Q: What does r²SCAN+rVV10 give for ScCuCs₂Br₆ (Fm-3m)?
A: The number of electrons in occupied 5p states per Cs atom is 6.0, the VBM-referenced center of mass of the occupied Cs 5p partial DOS is -7.90 eV, the number of electrons in occupied 3d states per Cu atom is 9.9, the VBM-referenced center of mass of the occupied Cu 3d partial DOS is -0.56 eV, the number of electrons in occupied 3d states per Sc atom is 1.6 and the number of electrons in occupied 4p states per Br atom is 5.6.

Task: estimate the r2SCAN result for RhIrCuGe (F-43m).
Answer: number of electrons in occupied 4s states per Ge atom 1.4, band center ε_4s − E_F of occupied Ge states -10.22 eV, number of electrons in occupied 4p states per Ge atom 2.8 and band center ε_4p − E_F of occupied Ge states -5.13 eV

Q: What does r2SCAN give for OsTl₃Na₂O₆ (C2/m)?
A: The number of electrons in occupied 6s states per Tl atom is 1.6, the band center ε_6s − E_F of occupied Tl states is -4.76 eV, the number of electrons in occupied 6p states per Tl atom is 0.8, the band center ε_6p − E_F of occupied Tl states is -4.52 eV, the number of electrons in occupied 5d states per Os atom is 5.0 and the band center ε_5d − E_F of occupied Os states is -5.78 eV.

Task: estimate the r²SCAN+U result for Pu₃BiRb₄O₁₂ (P-1).
Answer: number of electrons in occupied 4p states per Rb atom 5.9, VBM-referenced center of mass of the occupied Rb 4p partial DOS -9.49 eV, number of electrons in occupied 6s states per Bi atom 1.7, VBM-referenced center of mass of the occupied Bi 6s partial DOS -8.30 eV, number of electrons in occupied 6p states per Bi atom 1.3 and VBM-referenced center of mass of the occupied Bi 6p partial DOS -3.78 eV

Task: estimate the r2SCAN result for Sc5Si2Bi (I4/mcm).
Answer: number of electrons in occupied 6p states per Bi atom 4.0 and band center ε_6p − E_F of occupied Bi states -3.31 eV

Task: estimate the r2SCAN result for Ru₂CaBaGe₂ (P4mm).
Answer: number of electrons in occupied 4p states per Ge atom 3.1 and band center ε_4p − E_F of occupied Ge states -2.89 eV

Q: What does r2SCAN give for RhPdCuSe₄ (Imma)?
A: The number of electrons in occupied 4p states per Se atom is 4.4 and the band center ε_4p − E_F of occupied Se states is -3.62 eV.

Task: estimate the r2SCAN result for AlAuCu₄ (C2/m).
Answer: number of electrons in occupied 3d states per Cu atom 9.8, band center ε_3d − E_F of occupied Cu states -3.19 eV, number of electrons in occupied 5d states per Au atom 9.7, band center ε_5d − E_F of occupied Au states -5.52 eV, number of electrons in occupied 3p states per Al atom 2.8 and band center ε_3p − E_F of occupied Al states -4.25 eV

Task: estimate the r2SCAN result for SrNi4GeP2 (P4/mmm).
Answer: number of electrons in occupied 3p states per P atom 4.1 and band center ε_3p − E_F of occupied P states -3.99 eV

Task: estimate the r2SCAN result for TmK₃F₆ (P2₁/c).
Answer: number of electrons in occupied 3p states per K atom 6.0, VBM-referenced center of mass of the occupied K 3p partial DOS -9.21 eV, number of electrons in occupied 5d states per Tm atom 1.1, VBM-referenced center of mass of the occupied Tm 5d partial DOS -1.26 eV, number of electrons in occupied 2p states per F atom 5.7 and VBM-referenced center of mass of the occupied F 2p partial DOS -0.63 eV

Task: estimate the r2SCAN result for Hf₂Ba₅N₆ (P-1).
Answer: number of electrons in occupied 5p states per Ba atom 5.9, VBM-referenced center of mass of the occupied Ba 5p partial DOS -12.28 eV, number of electrons in occupied 5d states per Hf atom 2.5, VBM-referenced center of mass of the occupied Hf 5d partial DOS -1.78 eV, number of electrons in occupied 2p states per N atom 4.5 and VBM-referenced center of mass of the occupied N 2p partial DOS -1.14 eV

Q: What does r²SCAN+U give for Ru₂CoSr₆O₁₂ (C2/m)?
A: The number of electrons in occupied 3d states per Co atom is 7.1, the VBM-referenced center of mass of the occupied Co 3d partial DOS is -2.85 eV, the number of electrons in occupied 4d states per Ru atom is 5.6, the VBM-referenced center of mass of the occupied Ru 4d partial DOS is -4.54 eV, the number of electrons in occupied 2p states per O atom is 5.1 and the VBM-referenced center of mass of the occupied O 2p partial DOS is -2.80 eV.

Q: What does r2SCAN give for PtLi₄SiO₆ (C2)?
A: The number of electrons in occupied 5d states per Pt atom is 7.7, the VBM-referenced center of mass of the occupied Pt 5d partial DOS is -3.58 eV, the number of electrons in occupied 3p states per Si atom is 0.8, the VBM-referenced center of mass of the occupied Si 3p partial DOS is -5.49 eV, the number of electrons in occupied 2p states per O atom is 5.1 and the VBM-referenced center of mass of the occupied O 2p partial DOS is -3.45 eV.

Q: What does r2SCAN give for Ni₁₅CoGe₄ (P4/mmm)?
A: The number of electrons in occupied 4p states per Ge atom is 3.1 and the band center ε_4p − E_F of occupied Ge states is -5.02 eV.

Q: What does r2SCAN give for CaTeO₃ (P2₁/c)?
A: The number of electrons in occupied 5s states per Te atom is 1.3, the VBM-referenced center of mass of the occupied Te 5s partial DOS is -7.94 eV, the number of electrons in occupied 5p states per Te atom is 2.0, the VBM-referenced center of mass of the occupied Te 5p partial DOS is -3.84 eV, the number of electrons in occupied 2p states per O atom is 5.1 and the VBM-referenced center of mass of the occupied O 2p partial DOS is -2.09 eV.

Q: What does r2SCAN give for AlInSc (P-6m2)?
A: The number of electrons in occupied 3d states per Sc atom is 2.0, the band center ε_3d − E_F of occupied Sc states is -1.69 eV, the number of electrons in occupied 5s states per In atom is 1.0, the band center ε_5s − E_F of occupied In states is -6.79 eV, the number of electrons in occupied 5p states per In atom is 2.4 and the band center ε_5p − E_F of occupied In states is -3.46 eV.

Task: estimate the r2SCAN result for HfMnB4 (Pbam).
Answer: number of electrons in occupied 5d states per Hf atom 2.9, band center ε_5d − E_F of occupied Hf states -4.55 eV, number of electrons in occupied 3d states per Mn atom 5.8, band center ε_3d − E_F of occupied Mn states -2.70 eV, number of electrons in occupied 2p states per B atom 2.6 and band center ε_2p − E_F of occupied B states -5.65 eV

Q: What does r2SCAN give for Pd₂Ba₅Na (Immm)?
A: The number of electrons in occupied 5p states per Ba atom is 6.0, the band center ε_5p − E_F of occupied Ba states is -14.47 eV, the number of electrons in occupied 4d states per Pd atom is 9.7 and the band center ε_4d − E_F of occupied Pd states is -2.83 eV.

Q: What does r2SCAN give for SnGa₄Au₃La₂ (P-4m2)?
A: The number of electrons in occupied 5p states per Sn atom is 2.6 and the band center ε_5p − E_F of occupied Sn states is -3.91 eV.

Q: What does r2SCAN give for PdNi₃TiZr₂As₄ (Pm)?
A: The number of electrons in occupied 4d states per Pd atom is 9.1, the band center ε_4d − E_F of occupied Pd states is -4.01 eV, the number of electrons in occupied 4s states per As atom is 1.6, the band center ε_4s − E_F of occupied As states is -12.22 eV, the number of electrons in occupied 4p states per As atom is 3.8 and the band center ε_4p − E_F of occupied As states is -4.38 eV.

Q: What does r2SCAN give for Pd14AuTe (Amm2)?
A: The number of electrons in occupied 5p states per Te atom is 3.7 and the band center ε_5p − E_F of occupied Te states is -5.67 eV.

Q: What does r²SCAN+U give for PuCoF₆ (R-3)?
A: The number of electrons in occupied 2p states per F atom is 5.5 and the VBM-referenced center of mass of the occupied F 2p partial DOS is -3.88 eV.

Q: What does r2SCAN give for PtRuLaGe₂ (P4/nmm)?
A: The number of electrons in occupied 5d states per La atom is 2.0, the band center ε_5d − E_F of occupied La states is -2.79 eV, the number of electrons in occupied 4f states per La atom is 0.2, the band center ε_4f − E_F of occupied La states is -1.74 eV, the number of electrons in occupied 4d states per Ru atom is 7.5 and the band center ε_4d − E_F of occupied Ru states is -2.04 eV.

Q: What does r2SCAN give for SnIn₈Mg₂ (C2/m)?
A: The number of electrons in occupied 5s states per In atom is 1.3, the band center ε_5s − E_F of occupied In states is -4.94 eV, the number of electrons in occupied 5p states per In atom is 2.0, the band center ε_5p − E_F of occupied In states is -3.28 eV, the number of electrons in occupied 5s states per Sn atom is 1.4 and the band center ε_5s − E_F of occupied Sn states is -6.91 eV.